DFT results

crystal  space group  theory  volume [Å³/atom]
ZnSrHg2O4  P2/m  GGA-PBEsol  16